Calculated properties

[GGA-PBE] MnFe2CoNi2 in P2/m, (001) surface, 12.2 Å film: average distance from each atom to its closest neighbor = 2.430 Å, vertical distance between the film's topmost and bottommost nuclei = 10.14 Å, separation of the closest pair of atoms = 2.406 Å
[rev-vdW-DF2] Ge2SSe in P21/m, sheet, 1 layer: average distance from each atom to its closest neighbor = 2.468 Å, vertical distance between the top and bottom atoms = 2.504 Å, cell length a = 3.831 Å, b = 4.284 Å